monazite-type thorium silicate | r2SCAN | bulk modulus 164 GPa
Ca10VO4(PO4)5F2 (#6) | HSE06 | computed least direct gap 5.65 eV | computed band gap with spin-orbit coupling 5.63 eV
C32H34N4O6 (#2) | r2SCAN+rVV10 | mean electron effective mass 2.00 m_e
Ba2Ac2S5 (#64) | r2SCAN+rVV10 | hole mass (along b) 0.80 m_e | hole mass (along c) 0.85 m_e | hole mass (along a) 8.8 m_e
La2ZnGa7 (P-4m2) | r2SCAN | unscreened plasma energy of free electrons 4.35 eV | least unscreened plasma energy over polarisations 2.89 eV | lowest plasmon 13.51 eV | plasmonic quality −ε1/ε2 at 633 nm 0.18 | sunlight absorbed by an opaque piece 35 % | daylight through a 10 nm film 16 %
FeP3O9 (P212121) | r2SCAN+U shifted to the HSE06 gap | refractive index at long wavelengths 1.69 | electronic permittivity 2.85 | refractive index at 589 nm 1.71 | birefringence at long wavelengths 0.008 | birefringence at 589 nm 0.010 | Abbe number 36
Mn2Pt6B (#225) | r2SCAN | magnetisation 0.86 T | spin polarisation at Fermi level -1 %
Ta3C2 (#167) | r2SCAN | permittivity at 633 nm (ε1) 7.0 | permittivity at 633 nm (ε2) 22